Calculations on NaLiCdBr$_4$ in Imma with r2SCAN+rVV10 yield an a-axis hole effective mass of 2.6 m_0, a hole effective mass along the c axis of 3.0 m_0 and a m$_h$* along b of 7.4 m_0.
Calculations on Y6SnAs2Se3 in C2/m with r2SCAN+rVV10 yield an elastic stiffness constant C$_{44}$ of 78.0 GPa, an elastic stiffness constant C$_{55}$ of 41.7 GPa, an elastic stiffness constant C$_{66}$ of 38.5 GPa, an elastic stiffness constant C$_{15}$ of 19.3 GPa, an elastic stiffness constant C$_{25}$ of -9.0 GPa and an elastic stiffness constant C$_{35}$ of -7.3 GPa.
Calculations on RbZnBP$_2$O$_8$ in P-1 with HSE06 yield a calculated band gap of 6.99 eV.
Calculations on LaHfCu in P4/nmm with r2SCAN yield a real permittivity ε′ at 633 nm of -7.1 and an imaginary part of the relative permittivity at 633 nm of 19.
With r2SCAN, we obtain for HfTcPtAl in F-43m a calculated spin-orbit-corrected direct band-gap energy of 0.06 eV.
Calculations on CsCeScS$_5$ in Cmcm with r2SCAN+rVV10 yield an energy separation between the two highest valence bands of 0.25 eV.
With r2SCAN, we obtain for Sc2ZrRh in Imm2 an interband imaginary permittivity ε″ at 0.5 eV of 64, an interband imaginary permittivity ε″ at 0.75 eV of 42, an interband imaginary permittivity ε″ at 1 eV of 30, an interband imaginary permittivity ε″ at 1.25 eV of 26, an interband imaginary permittivity ε″ at 1.5 eV of 23 and an interband imaginary permittivity ε″ at 2 eV of 18.
Calculations on AuIn in Cmcm with r2SCAN yield an unscreened free-electron (Drude) plasma energy of 7.66 eV, a minimum unscreened plasma energy over polarizations of 7.24 eV, a lowest plasmon energy of 11.32 eV, a quasi-static Q$_{LSPR}$ (−ε$_1$/ε$_2$) at 633 nm of 0.99, a solar absorptivity of the opaque material of 20 % and a luminous transmittance of a 10 nm thick film of 16 %.